At the LDA level, Al2Sc (space group P6/mmm) shows an energy of formation of -0.50 eV/atom. In the lab, Al2Sc (Fd-3m) shows a formation enthalpy of -141.6 kJ/mol (reaction calorimetry).